Computed values

ωB97M-V/SMD//B3LYP-D4 gives the aqueous Ge(OH)3-OGe(OH)3 + NH3 reaction (Ge–O cleavage, GeO2 cluster model) (3 extra explicit H2O, [etchant] = 1 M, associative pathway) (remark: this method missed its lab check) a relative electronic energy of the pre-reactive complex (separated reactants set to zero) of -70.2 kJ/mol, a ΔE_elec of TS1 (Ge-N formation) vs. separated reactants of -51.8 kJ/mol, an electronic energy of intermediate 1 (adduct) referenced to the infinitely separated reactants of -86.8 kJ/mol, an E_el(TS2, Ge–O forming) − E_el(separated reactants) of -50.1 kJ/mol, an electronic energy of the adduct intermediate IM2 with respect to the separated reactants of -66.0 kJ/mol and an electronic energy of TS3 (2 H transfers) relative to the separated reactants of -28.4 kJ/mol. ωB97M-V/SMD//B3LYP-D4 gives Si–C bond cleavage by aqueous OH⁻ in the low-k organosilicate cluster model Si(CH3)3-CH3 (microsolvated by 3 additional H2O, c(etchant) = 1 mol/L, direct path without an adduct) (remark: this method missed its lab check) a relative electronic energy of the pre-reactive complex (separated reactants set to zero) of -22.2 kJ/mol, an electronic energy of the transition state relative to the separated reactants (Si-O forms, Si-C breaks and 2 H transfers) of 105.1 kJ/mol and an electronic energy ΔE of the product complex referenced to the free reactants of -130.2 kJ/mol. ωB97M-V/SMD//B3LYP-D4 predicts that the aqueous cleavage of the Ti-N bond of Ti(OOH)(OH)2-NHTi(OH)3 (a cluster model of titanium nitride in peroxide) by H3PO4 (1 M etchant, 3 more waters treated explicitly, bond from the metal to the incoming group forms first) (remark: this method missed its lab check; includes the metal's uptake of water; the metal may hold too few waters; forms with a further bridge, which can be much lower, were left out) has a relative electronic energy of the pre-reactive complex (separated reactants set to zero) of -92.9 kJ/mol, a ΔE_elec of TS1 (Ti-O formation) vs. separated reactants of -63.1 kJ/mol, an electronic energy of intermediate I1 (bond retained, non-aqua ligand newly attached to the metal) measured from the separated-reactant limit of -82.4 kJ/mol, an electronic energy ΔE of the second TS (transfer of H) measured from the separated reactants of -77.8 kJ/mol, an electronic energy of IM2 (uncleaved, with a new non-water group attached to the metal) relative to the sum of the isolated reactant energies of -121.1 kJ/mol and an electronic energy of the titanium–nitrogen bond cleavage transition state (TS3) referenced to the infinitely separated reactants of -76.5 kJ/mol. ωB97M-V/SMD//B3LYP-D4 predicts that the breaking of the Si-N bond by OH⁻(aq) in SiN_x modeled as the cluster Si(NHSiH3)(NH2)2-NH2 (3 extra explicit H2O, [etchant] = 1 M, associative pathway) (remark: this method missed its lab check) has a relative electronic energy of the pre-reactive complex (separated reactants set to zero) of -40.0 kJ/mol, a ΔE_elec of TS1 (Si-O formation) vs. separated reactants of -6.9 kJ/mol, an electronic energy of intermediate 1 (adduct) referenced to the infinitely separated reactants of -45.2 kJ/mol, an electronic energy ΔE of the second TS (transfer of H) measured from the separated reactants of -33.1 kJ/mol, an electronic energy of the adduct intermediate IM2 with respect to the separated reactants of -60.4 kJ/mol and an electronic energy of the silicon–nitrogen bond cleavage transition state (TS3) referenced to the infinitely separated reactants of -55.5 kJ/mol. ωB97M-V/SMD//B3LYP-D4 gives Si–C bond scission by water in the low-k SiOCH cluster model SiF3–CH3 under aqueous conditions (associative pathway in pure water, 2 extra explicit H2O) (remark: this method missed its lab check) a relative electronic energy of the pre-reactive complex (separated reactants set to zero) of -14.9 kJ/mol, a ΔE_elec of TS1 (Si-O formation) vs. separated reactants of -13.4 kJ/mol, an electronic energy of intermediate 1 (adduct) referenced to the infinitely separated reactants of -22.2 kJ/mol, an electronic energy ΔE of the second TS (transfer of H) measured from the separated reactants of -5.1 kJ/mol, an electronic energy of the adduct intermediate IM2 with respect to the separated reactants of -11.6 kJ/mol and an electronic energy of the third transition state relative to the separated reactants (Si-C breaks and 2 H transfers) of 104.1 kJ/mol. ωB97M-V/SMD//B3LYP-D4 gives Ge-O bond breaking by H2O2(aq), without O-O scission, in SiGe modeled as a GeH2(SiH3)-OH cluster (3 extra explicit H2O, [etchant] = 1 M, associative pathway) (remark: this method missed its lab check) a relative electronic energy of the pre-reactive complex (separated reactants set to zero) of -32.9 kJ/mol, an electronic energy of TS1 (Ge–O bond formation and 2 H transfers) relative to the separated reactants of 43.5 kJ/mol, an electronic energy of the intermediate adduct with respect to the isolated reactants of 43.0 kJ/mol, an electronic energy of TS2 (Ge–O bond cleavage and 2 H transfers) relative to separated reactants of 43.6 kJ/mol and an electronic energy ΔE of the product complex referenced to the free reactants of -31.1 kJ/mol. ωB97M-V/SMD//B3LYP-D4 gives Si–Cl bond cleavage by OH⁻ in aqueous solution in the Si(OSiH3)(OH)2-Cl cluster model of SiO2 with residual Cl (microsolvated by 3 additional H2O, c(etchant) = 1 mol/L, direct path without an adduct) (remark: this method missed its lab check) a relative electronic energy of the pre-reactive complex (separated reactants set to zero) of -105.7 kJ/mol, an electronic energy of the transition state relative to the separated reactants (Si-O forms and Si-Cl breaks) of -67.1 kJ/mol and an electronic energy ΔE of the product complex referenced to the free reactants of -196.9 kJ/mol. ωB97M-V/SMD//B3LYP-D4 predicts that the wet chemical oxidation of the Si-Si bond of SiH2(SiH3)-SiH3 (Si cluster model) with aqueous HOCl (3 extra explicit waters, c(etchant) = 1 mol/L, oxidation in one step) (remark: this method missed its lab check) has a relative electronic energy of the pre-reactive complex (separated reactants set to zero) of -20.3 kJ/mol, an electronic energy of the transition state relative to the separated reactants (2 Si-O bonds form, Si-Si breaks, O-Cl breaks and 2 H transfers) of 56.7 kJ/mol and an electronic energy ΔE of the product complex referenced to the free reactants of -453.5 kJ/mol.